1. ordered In$_{0.375}$Al$_{0.625}$P (P3m1, trigonal): PET-MAD-S 1.6 (machine-learned potential) lowest optical phonon at the zone centre (negative if imaginary) 34.16 cm⁻¹
2. SiSn (P63mc), +2% uniaxial strain along [1-100]: DFT (PBE) lowest optical phonon at the zone centre (negative if imaginary) 48.30 cm⁻¹
3. BeZnSe$_{2}$ (P3m1, trigonal), +3% [1$\bar{1}$00]/[0001] shear strain: PET-OMat-S (machine-learned potential) lowest optical phonon at the zone centre (negative if imaginary) 72.98 cm⁻¹
4. Li2Nb2O3Se3 (R3): SevenNet-l3i5 (machine-learned potential) lowest optical phonon at the zone centre (negative if imaginary) -120.8 cm⁻¹
5. LaPd$_{2}$Ge$_{2}$ (I4/mmm, tetragonal): DFT (PBE) lowest optical phonon at the zone centre (negative if imaginary) 45.05 cm⁻¹
6. fluorite-type tin dioxide (Fm$\bar{3}$m, cubic): rigid-ion Morse (force field) lowest optical phonon at the zone centre (negative if imaginary) 269.9 cm⁻¹
7. Al4As3Sb (R3m), +1% biaxial strain in the (0001) plane: DFT (PBE) lowest optical phonon at the zone centre (negative if imaginary) 48.63 cm⁻¹
8. MnSnO$_{4}$ (Cmmm, orthorhombic): LDA+U lowest optical phonon at the zone centre (negative if imaginary) -45.57 cm⁻¹
9. WC-type niobium nitride, (11$\bar{2}$0)-plane biaxial strain: +1.5%, cell clamped out of plane: SevenNet-l3i5 (machine-learned potential) lowest optical phonon at the zone centre (negative if imaginary) 419.9 cm⁻¹
10. Sr$_{3}$Ni$_{2}$O$_{5}$ (Immm, orthorhombic): rigid-ion Morse (force field) (remark: doubtful: it relaxed to a cell whose proportions differ from the given one's by over 8%) lowest optical phonon at the zone centre (negative if imaginary) 53.44 cm⁻¹
11. 4H-germanium, +1% (0001) biaxial strain: r2SCAN meta-GGA lowest optical phonon at the zone centre (negative if imaginary) 52.26 cm⁻¹
12. cubic rhenium trioxide: DFT (PBEsol) lowest optical phonon at the zone centre (negative if imaginary) 362.8 cm⁻¹
13. B2 cobalt aluminide (Pm$\bar{3}$m, cubic), uniaxial ε_[111] = +4.5%, ε$_{⊥}$ = 0: DFT (PBEsol) lowest optical phonon at the zone centre (negative if imaginary) 276.1 cm⁻¹
14. SnZnSSe, two-dimensional structure: PET-MAD-S 1.6 (machine-learned potential) (remark: doubtful: it relaxed to a cell whose proportions differ from the given one's by over 8%) lowest optical phonon at the zone centre (negative if imaginary) 78.58 cm⁻¹
15. Mo$_{2}$Zr$_{2}$C$_{3}$N (R$\bar{3}$m, rhombohedral): PET-MAD-S 1.6 (machine-learned potential) lowest optical phonon at the zone centre (negative if imaginary) 74.52 cm⁻¹
16. SnGe$_{2}$O$_{6}$ (C222, orthorhombic): RPBE lowest optical phonon at the zone centre (negative if imaginary) -112.7 cm⁻¹
17. ordered Ge$_{0.25}$Si$_{0.75}$ (R3m, rhombohedral), at 3 gigapascals: DFT (PBEsol) lowest optical phonon at the zone centre (negative if imaginary) 82.75 cm⁻¹
18. AgAl$_{2}$Au (Cmmm, orthorhombic): PET-OMat-S (machine-learned potential) lowest optical phonon at the zone centre (negative if imaginary) -81.73 cm⁻¹
19. cubic calcium zirconate (Pm$\bar{3}$m, cubic): DFT (PBEsol) lowest optical phonon at the zone centre (negative if imaginary) -179.3 cm⁻¹
20. GaAlAsSb (R3m), +2.4% biaxial strain in the (0001) plane, other dimensions held: DFT (PBEsol) lowest optical phonon at the zone centre (negative if imaginary) 51.66 cm⁻¹
21. lutetium oxyiodide (P4/nmm, tetragonal), -1% (001) biaxial strain: PBE+D3(BJ) lowest optical phonon at the zone centre (negative if imaginary) 53.84 cm⁻¹, mean electronic relative permittivity 5.119, long-wavelength refractive index (mean over directions) 2.263, birefringence (extraordinary less ordinary index) -0.217
22. ordered In$_{0.75}$Ga$_{0.25}$Te (I422, tetragonal): DFT-LDA lowest optical phonon at the zone centre (negative if imaginary) -44.70 cm⁻¹
23. TlInP2 (R3m), +2% biaxial strain in the (11-20) plane, other dimensions held: DFT (PBE) lowest optical phonon at the zone centre (negative if imaginary) 45.16 cm⁻¹
24. Al3Au (Pm-3m): DFT-LDA lowest optical phonon at the zone centre (negative if imaginary) 80.59 cm⁻¹